Simulation summary

formula, symmetry, method, volume [Å³/atom]
Lu6Ga2N, No. 225, r2SCAN, 21.6